First-principles data

With rev-vdW-DF2//r²SCAN+rVV10, we obtain for the etch step HBr(g) → Br (held as an anion, near the surface but with no covalent bond to it) + H (on 1 O) (HBr splitting its H-Br bond, starting over In and O) on hydroxylated bixbyite In2O3(111) with 3.4 OH per nm² in bridging sites (1.78 nm² cell) (remark: not checked against measurements) a reaction energy (from the separated reactants to the product) of -1.70 eV and an energy of the same dissociation (from the separated reactants to its lowest product found, which may be bonded otherwise than in the equation) of -1.86 eV.